wurtzite AlN with Ca on 8.33% of the cation sites and Hf on 8.33% of the cation sites, (0001) film at +3% biaxial strain, one quasi-random Al40Ca4Hf4N48 cell; DFT (PBEsol) (remark: not checked against measurements); static dielectric tensor component ε11 = ε22 at constant strain (3 ∥ c) 9.85; clamped static relative permittivity along the c axis 13.12
4-atom Rh cluster on a θ-TaN(0001) slab whose next N plane is replaced entirely by NH; DFT (PBEsol) (remark: an idealized termination; the same calculation in r2SCAN+rVV10 missed its lab check; reactions weren't searched for, so a lower one may exist); energy of the surface-bond-breaking configuration relative to the lowest-energy intact configuration -2.08 eV
germanium (Ge), Hg_{Ge} center, net spin moment: 1 μB for charge -1, 0 μB for charge -2; DFT (r2SCAN) (remark: the carrier changes its orbital on the way; depends on the cell's size; such barriers missed their lab check, and real ones can be far lower); classical barrier for electron capture at charge state -1 (configuration-coordinate diagram) 0.13 eV; Eb (Marcus), electron capture, q = -1 0.24 eV; Marcus barrier for hole capture in charge state -2 0.47 eV
α-cristobalite SiO2(101) with 4.9 single silanols per nm², after replacing 4.9 OH per nm² by Cl, 1.63 nm² supercell; rev-vdW-DF2//r²SCAN+rVV10; shift of the vacuum level from the unmodified surface, relative to the potential deep in the slab 0.57 eV
HBr* → Br* + H* on Br-precovered Mo(110) (6.2 Br atoms/nm²), supercell area of 1.12 nm²; harmonic transition-state theory on RPBE//rev-vdW-DF2 (remark: the saddle is mainly another motion than the bond's breaking; the reactant is unbound in this method, so this means little); log10 kf(200 °C) in s⁻¹ 13.0; log10 kf(300 °C) in s⁻¹ 13.1; log10 kf(400 °C) in s⁻¹ 13.1
bare α-Al2O3(0001), ordered monolayer of the phosphonic acid C11H23O3P (R-PO(OH)2 → RPO3H* + H*, R = undec-10-enyl, H* on a surface anion), 5.11 molecules per nm², 1 per cell; rev-vdW-DF2 (remark: this kind of calculation missed its lab check; protons moved, so the layer isn't quite the equation's product; includes a rearrangement of the surface); monolayer thickness d between the uppermost atoms of the uncoated substrate and of the molecules, neglecting H 15.0 Å
elemental silicon (Si) (Fd-3m), La_i at the Lomer dislocation, Burgers vector 1/2⟨110⟩, line along ⟨110⟩, glide plane (001), core structure: 5/7 ring, one defect per 15.4 Å of line; HSE06 on r²SCAN geometries (remark: not checked against measurements; the crystal between the cell's cores is strongly sheared); thermodynamically stable defect charge state at the core, midgap Fermi level 1 e; equilibrium charge state q in the bulk for EF = E_VBM + Eg/2 1 e; Fermi level above the bulk VBM at which the defect at the core changes between charge states +2 and +1 0.27 eV; Fermi level above the bulk VBM at which the defect at the core changes between charge states +1 and 0 0.71 eV; Fermi level above the bulk VBM at which the defect at the core changes between charge states 0 and -1 0.81 eV; Fermi level above the bulk VBM at which the defect in the bulk changes between charge states +3 and +1 0.13 eV
an O vacancy near the interface of amorphous Al2O3 on amorphous In3GaZn2O8, 1.4 Å into the amorphous Al2O3 from interface 2, total charge 0, reaction: the O vacancy + H2 → 2 H on its cations; HISS (remark: one path at one site in one model; not checked against measurements); reverse energy barrier 2.51 eV
amorphous HfO2 surface with an OH density of 6.7 nm⁻², tricarbonyl(2,3-dimethylbutadiene)ruthenium adsorbed, surface cell area 1.19 nm²; transition-state theory on r²SCAN+rVV10 (remark: not checked against measurements; one patch of a glass that a learned potential made); Arrhenius activation energy Ea,des for desorption of the intact molecule, T = 250 °C 0.98 eV; log10 of the desorption prefactor of the molecularly adsorbed species in s⁻¹ at 250 °C 18.3; log10 of the rate constant for non-dissociative desorption in s⁻¹ at 150 °C 6.6; log10 of the rate constant for non-dissociative desorption in s⁻¹ at 250 °C 8.9; log10 of the rate constant for non-dissociative desorption in s⁻¹ at 350 °C 10.4; log10 of the rate constant for non-dissociative desorption in s⁻¹ at 450 °C 11.5
the reaction (Cp)* → CHCHCHCHCH* on Ru(0001); RPBE//rev-vdW-DF2 (remark: not checked against measurements); reaction energy with each species adsorbed separately 0.03 eV
4H-SiC(0001) with a single fluorine atom chemisorbed on each first-layer Si atom, etch step (*C)3SiF + HF(g) → (*C)2SiF2 + *CH (HF breaking the Si-C back bond), cell area 0.98 nm²; HSE06-D3(BJ)//r²SCAN+rVV10 (remark: on the hexagonally stacked one of this polytype's two terraces); theoretical band gap of the thin slab before the reaction step, including surface states 3.38 eV; energy of the highest occupied state of the initial slab, referenced to vacuum -9.10 eV; vacuum-aligned LUMO level of the starting slab -5.72 eV; theoretical E_gap (thin slab, incl. surface states, TS) 3.35 eV; theoretical band gap of the thin slab with adsorbed products, including surface states 3.33 eV
amorphous multicomponent oxide with In, Ga and Zn cations in a mole ratio of 10:1:1, In atom (bonded to 6 O; to 5 O without the defect; 2.56 Å from the defect) at interstitial H (charge -1; as a hydroxyl; nearest metals In at 2.6 Å, Ga at 2.7 Å, In at 2.7 Å, In at 2.7 Å and In at 2.8 Å); DFT (r2SCAN) (remark: such values missed their lab check, which had only other elements; a learned potential made the glass; it may ionize in a larger cell; metals trap two of the electrons, and in HSE06 such forms are almost never as stable as charge +1); indium-115 quadrupolar coupling C_Q -171 MHz; asymmetry parameter η of the electric field gradient tensor 0.84
α-AlF3(01-12) at its sixfold site, ligand transfer F* + CCl4 → Cl* + CFCl3, which hands Cl to a top Al atom (originally bonded to 6 F), 1.92 nm² cell; ωB97M-V//r²SCAN+rVV10 (remark: r2SCAN+rVV10 missed its lab check on barriers; a higher saddle may lie on the way; the barrier may be largely the molecule's release from another site; the saddle may be that of another motion); energy barrier from the adsorbed state 0.79 eV; relative energy of the transition state, with the separated reactants as zero 0.17 eV; ETS − E_intermediate for the reverse step 0.71 eV; overall activation energy with desorption included, taken as the largest climb from any state to a later one 0.79 eV
amorphous InGaZnO4 of low density (4.75 g/cm³), O atom (bonded to 2 Ga and 1 Zn; 2.89 Å from the defect) at an O vacancy holding one H (charge +1; as H on metal; the missing O was bonded to 2 In and 1 Ga; nearest metals Ga at 1.7 Å, In at 2.1 Å, Zn at 3.3 Å, In at 3.4 Å and In at 3.6 Å); HSE06 on r²SCAN geometries (remark: such values missed their lab check; a learned potential made the glass; includes a lasting rearrangement of the glass); electric quadrupole coupling constant C_Q of the O-17 nucleus 4.47 MHz
Ti3SiC2 (P63/mmc), Al migration by the interstitial mechanism; PBEsol on r²SCAN geometries (remark: not checked against measurements; a lower, disordered structure isn't counted); migration energy in the (001) plane 0.11 eV; upper bound on the 3D migration barrier 7.86 eV; dissolution energy of Al at the rate-limiting saddle point (reference: bulk aluminum) 1.64 eV
one Ga atom filling a single Si vacancy in the top atomic layer of the Si-terminated (111) facet of CoSi2; BEEF-vdW on rescaled rev-vdW-DF2 geometries (remark: the same calculation in rev-vdW-DF2 missed its lab check on pure metals; the thin clean slab is slightly more stable with its upper planes slid); reaction energy of Ga-for-Si substitution by GaH3 gas, with 3/2 H2(g) and solid Si as by-products -1.18 eV; solute segregation energy (zero at the corresponding site 6.1 Å deep, negative where this site is more stable) -0.50 eV
gas-phase reaction Hf(CH3O)(MeCp)2(CH3) + B(OH)(OSiH3)2 → Hf(OB(OSiH3)2)(MeCp)2(CH3) + CH3OH, second reactant: a molecular model of boron's hydroxyl; surface modeled: silica; transition-state theory with Eckart tunneling on PW6B95-D3(BJ)//ωB97X-D3(BJ) (remark: not checked against measurements; overstated, as the saddle lies below the reactants); log10 rate constant (cm3 molecule-1 s-1, 100 °C, high-P limit) -16.9; log10 rate constant (cm3 molecule-1 s-1, 200 °C, high-P limit) -17.1; log10 rate constant (cm3 molecule-1 s-1, 300 °C, high-P limit) -17.1; log10 rate constant (cm3 molecule-1 s-1, 400 °C, high-P limit) -17.2
V_O near the Al2O3/4H-SiC(0001) interface, Al2O3/4H-SiC interface #1 (Si-face, (0001)), 3.4 Å on the amorphous Al2O3 side, bonded to 3 Al; HISS (remark: one site in one model; a metastable level in HSE06; includes a wider rearrangement of the stack; not converged with the cell's size; the same calculation in HSE06 missed its lab check); trap energy ET − EV for the +1/0 transition, with EV of 4H-SiC 1.34 eV
amorphous multicomponent oxide with In, Ga and Zn cations in a mole ratio of 1:1:2, O atom (neighbours In at 2.12 Å (which has 6 O), Zn at 2.14 Å (5 O), In at 2.16 Å (5 O), Zn at 2.17 Å (5 O)), melt-quench model no. 2, without defects, 1 eV smearing, energy calibration from the experimental ZnO peak position; LAK with a full core hole on r²SCAN geometries (remark: not checked against measurements; a learned potential made the glass); cross section at the 1st of 3 maxima in the O K-edge NEXAFS spectrum 0.80 Mb; σ_abs at O K-edge peak 2 of 3 0.78 Mb; O K-edge NEXAFS cross section at the 3rd of 3 maxima 0.34 Mb
monoclinic (P21/c) Hf0.5Zr0.5O2, clamped to the polar phase's (001) plane at -1% biaxial strain, in its own lowest orientation, one quasi-random Hf16Zr16O64 cell; r²SCAN+rVV10 (remark: not checked against measurements); average clamped static dielectric constant 18.0; static permittivity normal to the film at fixed strain, with its long axis along the film's normal and its twofold axis in the film's plane 15.2; average ion-clamped dielectric constant ε∞ 4.77; lowest eigenvalue of the clamped static dielectric tensor 14.9; intermediate principal static dielectric constant at constant strain 19.1; maximum principal value of the clamped static dielectric tensor (constant strain) 20.1
half-Heusler MgCuSn, single-crystalline, (110) top surface, in-plane current with I ⟂ [1-10], specularity parameter p = 0 at all surfaces; r²SCAN + a Boltzmann size-effect model (remark: not checked against measurements; its bulk resistivity comes from a calculation that missed its lab check); resistivity of a 5 nm wide square wire at 295 K 25.4 μΩ-cm; resistivity of a 10 nm wide square wire at 295 K 15.9 μΩ-cm; resistivity of a 20 nm wide square wire at 295 K 10.9 μΩ-cm
gas-phase dissociative ionization e⁻ + nHexNH2 → CH3CH2CH2CH2CH2CH2 + NH2⁺ + 2 e⁻, parent molecule: hexylamine; CCSD(T)//ωB97X-D3(BJ); 0 K thermochemical threshold energy 14.73 eV
splitting of the silicon model compound SiH2(OH)-SiH3 at the Si-Si bond by the OH⁻ anion in water, extra explicit waters: 3, etchant: 1 M, mechanism: associative; r²SCAN-D4/SMD//B3LYP-D4 (remark: this method missed its lab check; the change with temperature is unreliable); log10 k (Eyring, per bond, k in s⁻¹, 80 °C, 1 M etchant) 5.2
amorphous In-Zn-O with In:Zn = 1:2, In atom (bonded to 5 O and 1 H; to 6 O without the defect; 2.16 Å from the defect) at an O vacancy holding one H (charge +1; as H on metal; the missing O was bonded to 2 In and 2 Zn; nearest metals Zn at 1.9 Å, In at 2.1 Å, In at 2.3 Å, Zn at 2.9 Å and Zn at 3.5 Å); DFT (r2SCAN) (remark: not checked against measurements; a learned potential made the glass; without the cell's charged background, about 0.2 eV higher per unit of positive charge; with the core hole its sign may differ); initial-state contribution to the In 1s binding energy shift from the average over In atoms in the defect-free film 0.36 eV; change in the atom's initial-state In 1s binding energy on introducing the defect 0.49 eV
monoclinic ZrO2 (P21/c), Al on Zr's site, in its lowest form at each charge; DD-r²SCAN (remark: not checked against measurements); min eig(Pij), elastic dipole tensor, q = -1, EF − E_VBM = 0 (positive for expansion) -15.8 eV; P2 (principal elastic dipole components ordered P1 ≤ P2 ≤ P3, positive = expansive), q = -1, EF = E_VBM -4.7 eV; highest elastic dipole principal value for the defect with charge -1, Fermi level at the top of the valence band (expansion positive) -1.1 eV
Rh(acac)(CO) adsorbed on Si-terminated MnP-type RhSi(011) (axes b < a < c), acac: acetylacetonate; rev-vdW-DF2 (remark: this method missed its lab check); reaction energy to form it from solid rhodium and gaseous CH4, H2O and H2 5.06 eV
(21-34) twin-matrix interface in HCP osmium; PBEsol+SOC + Landauer transport (remark: the same calculation in r2SCAN missed its lab check); resistance-area product 0.915 fΩ m²; mean electron reflection probability 55.5 %; area-normalized Landauer conductance 0.6067 ×10¹⁵ S/m²
Cu(111) with an adatom, reaction Cu* + 2 HCl(g) + pyridine(g) → CuCl2(py)(g) + H2(g) (py = pyridine) at the added Cu atom (originally bonded to 3 Cu), 1.37 nm² cell; rev-vdW-DF2//r²SCAN+rVV10 (remark: not checked against measurements); ΔE_rxn per atom removed (overall reaction) -0.68 eV
gas-phase ion-pair formation e⁻ + GaH(OtBu) → Ga(OtBu)⁺ + H⁻ + e⁻; r²SCAN-D4//ωB97X-D3(BJ) (remark: not checked against measurements); 0 K thermochemical threshold energy 9.05 eV
H adatom on acetylacetonate-covered Ir(111) (3.1 ligands nm⁻²), 1.61 nm² cell, acac: acetylacetonate; optB88-vdW//rev-vdW-DF2 (remark: the same calculation in rev-vdW-DF2 missed its lab check on clean surfaces; the layer rearranges into a lower form than its reference; the search may have missed a lower arrangement of the layer; the clean surface's cell may differ in width); coverage-induced change in adsorption energy from the clean surface (positive if weaker) 0.16 eV
polar o-HfO2 co-doped on the cation sublattice with Al (6.25%) and Nb (6.25%), (001)-oriented film, ε = -2% (biaxial), one Hf28Al2Nb2O64 special quasirandom structure, monodomain, x1 along the long cell axis, x3 along P referenced to fluorite; DFT (PBEsol) (remark: not checked against measurements); second-order elastic constant C11 433 GPa; second-order elastic constant C22 395 GPa; second-order elastic constant C33 405 GPa; second-order elastic constant C23 149 GPa; second-order elastic constant C13 131 GPa; second-order elastic constant C12 186 GPa
Al-substituted polar orthorhombic Hf0.5Zr0.5O2 with Al on 6.25% of cation sites and 1.56% of the O sites vacant to compensate it, (001)-oriented film, ε = +1% (biaxial), one Hf15Zr15Al2O63 special quasirandom structure, monodomain, x1 along the long cell axis, x3 along P referenced to fluorite; DFT (LDA) (remark: not checked against measurements); second-order elastic constant C44 67 GPa; second-order elastic constant C55 51 GPa; second-order elastic constant C66 97 GPa